First-principles data

Calculations on Mo(CO)(NO) adsorbed on the Mo (110) facet with rev-vdW-DF2 yield a shortest bond from adsorbate Mo to surface Mo of 2.44 Å, a shortest C–Mo bond length between adsorbate and surface of 2.04 Å, a shortest N–Mo bond length between adsorbate and surface of 2.04 Å, a shortest O–Mo bond length between adsorbate and surface of 2.09 Å, a Mo-C bond length of the adsorbed species of 2.43 Å and a Mo-O bond length of the adsorbed species of 2.05 Å.